formula, space group, case, functional, remark, result
hexagonal lanthanum sesquioxide, P-3m1, "Hf_La-Hf_La pair, charge -1, spin 1/2, about C1 symmetry, nucleus: La with 7 O at 2.37 to 3.10 Å, with the most spin", PBEsol on HSE06 geometries, this charge is never the stable one; the cell is far too small for this state, net unpaired spin inside the atomic Voronoi polyhedron 0.126 electrons
bare Cu(100), -, "Si atom (bonded to 3 C and Cl) of intact adsorbed SiMe3Cl, coverage 0.99 per nm²", r2SCAN on r2SCAN+rVV10 geometries, the hole is probably overscreened in this small cell, "final-state partial charge on Si from Bader analysis, including the charge of the core hole 1.78 e; Bader electrons gained by the adsorbate upon core-hole creation (overestimates the charge transfer) 0.49"
HfO2, Pca21, "Si on Hf's site next to Zr on Hf's site, charge -1, spin 1/2, about C1 symmetry, nucleus: O with 1 Zr at 2.08 Å and 2 Hf at 2.08 to 2.19 Å, 2.56 Å from the atom with the most spin", PBEsol on HSE06 geometries, the electron may be partly the host's own, a_iso(¹⁷O) -22.2 MHz; A_dip(¹⁷O) (A∥ = A_iso + 2A_dip) -2.95 MHz; ¹⁷O NQCC 1.15 MHz; net unpaired spin inside the atomic Voronoi polyhedron 0.034 electrons
amorphous In-Ga-O with In:Ga = 1:5, -, "O atom (bonded to 3 Ga; 3.37 Å from the defect) at interstitial H (charge +1; as a hydroxyl; nearest metals Ga at 2.4 Å, Ga at 2.5 Å, Ga at 2.6 Å, Ga at 3.0 Å and Ga at 3.4 Å)", r2SCAN, "not checked against measurements; a learned potential made the glass; without the cell's charged background, about 0.2 eV higher per unit of positive charge; with the core hole its sign may differ", initial-state chemical shift of the O 1s binding energy from its mean in the defect-free film -0.12 eV; initial-state O 1s core-level shift (CLS) from the same atom's binding energy in the pristine structure -0.01 eV
aluminium nitride (AlN), -, "Zn_Al-V_Al pair, charge 0, spin 1, about Cs symmetry, nucleus: N with 3 Al at 1.88 to 1.90 Å, 3.55 Å from the atom with the most spin, mean of 2 alike", DD-PBE0 on HSE06 geometries, the ground state is unsure; may be spin-contaminated, ¹⁴N Fermi contact hyperfine constant 12.6 MHz; nitrogen-14 anisotropic hyperfine parameter (A∥ − a)/2 18.8 MHz; C_Q(¹⁴N) 5.81 MHz; net unpaired spin inside the atomic Voronoi polyhedron 0.846 electrons
gallium mononitride (GaN), -, "P_N-P_N pair, charge +2, Cs symmetry, local vibrational mode: the 2nd highest of 4, in a phonon gap", PBEsol at r2SCAN's lattice, "its lab check passed, but had no case like this", harmonic vibrational frequency 437 cm⁻¹
Sb substituting for Ni in amorphous Ni60Nb40, -, mean over sites, r2SCAN, this method missed its lab check; a learned potential made the glass; only 2 sites gave a value; sites were chosen for an easy hop of the host's atom, "ΔQ relative to Ni self-diffusion (ΔE_m − E_b, vacancy mechanism, E_b > 0 for attraction) -0.63 eV"
hydroxyl-terminated beta-Ga2O3 (010) surface carrying 5.8 OH/nm² at terminal sites and 5.8 OH/nm² at bridging sites, -, "O atom (in C2H6GaO; bonded to C and Ga, and to Ga of the surface; accepting an H bond from O) of the adsorbed product of the step O-GaMe2* + N2O → O-GaMe(OMe)* + N2 (earlier: GaMe3 binds at O-H and loses Me as CH4), coverage 0.73 per nm²", r2SCAN ΔSCF on r2SCAN+rVV10 geometries, not checked against measurements; the product may have lower forms, "O 1s binding energy shift relative to O bonded to N in gas-phase N2O -4.71 eV; O 1s CLS in the initial-state approximation, relative to O bonded to N in isolated N2O molecules -2.09 eV; final-state term of ΔBE(O 1s) vs. gas-phase N2O (reference O bonded to N) -2.62 eV"